DFT results

AgInTe2 (Fm-3m)
functional: r2SCAN
magnetic moment per atom: 0.00 μB/atom

KSbS₂ (C2/c, monoclinic)
functional: PBE
magnetic moment per atom: 0.00 μB/atom

NaGaSe2S2 (P1)
functional: r2SCAN+rVV10
magnetic moment per atom: 0.00 μB/atom

La2Cu9Al8 (R-3m)
functional: PBE
magnetic moment per atom: 0.00 μB/atom

Cs2CuSbCl6 (Fm-3m)
functional: r2SCAN
magnetic moment per atom: 0.00 μB/atom

NZP-type SrZr₄(PO₄)₆
functional: r2SCAN
magnetic moment per atom: 0.00 μB/atom

Gd₂MnFe₃ (R3̄m, rhombohedral)
functional: r2SCAN
magnetic moment per atom: 0.94 μB/atom

Re₇B₃ (P6₃mc, hexagonal)
functional: PBEsol
magnetic moment per atom: 0.00 μB/atom

BaPdP (P2₁3, cubic)
functional: r2SCAN
magnetic moment per atom: 0.00 μB/atom

NH₄H₂PO₂ (Cmme, orthorhombic)
functional: PBE
magnetic moment per atom: 0.00 μB/atom

Rb₂Se (P6₃mc, hexagonal)
functional: PBE
magnetic moment per atom: 0.00 μB/atom

elpasolite Cs₂NaLuF₆
functional: PBE0
magnetic moment per atom: 0.00 μB/atom

SrMgZnN2 (P21/c)
functional: HSEsol
magnetic moment per atom: 0.00 μB/atom

La₄SbO₄I (Cmmm, orthorhombic)
functional: PBE
magnetic moment per atom: 0.00 μB/atom

AuZn (P6₃/mmc, hexagonal)
functional: PBE
magnetic moment per atom: 0.00 μB/atom

KCuS (R32)
functional: r2SCAN+rVV10
magnetic moment per atom: 0.00 μB/atom

monoclinic RbTaO3 (C2/m)
functional: PBE
magnetic moment per atom: 0.00 μB/atom

CsIn₃As₂Se₂ (I4̄m2, tetragonal)
functional: r2SCAN+rVV10
magnetic moment per atom: 0.00 μB/atom

Tm₃Co₃Ni₄B₂ (R3m, rhombohedral)
functional: PBE
remark: 4f moments left out
magnetic moment per atom: 0.00 μB/atom

C4O2S4 (P21/c)
functional: r2SCAN+D4
magnetic moment per atom: 0.00 μB/atom

Dy₂O₂ICl (Cmcm, orthorhombic)
functional: PBE
remark: 4f moments left out
magnetic moment per atom: 0.00 μB/atom

BiTeF (R3m)
functional: r2SCAN+rVV10
magnetic moment per atom: 0.00 μB/atom

CuGa (R3̄m, rhombohedral)
functional: r2SCAN+rVV10
magnetic moment per atom: 0.00 μB/atom

Rb₃Mn₂AuF₁₂ (Pmm2, orthorhombic)
functional: r2SCAN+U
magnetic moment per atom: 0.33 μB/atom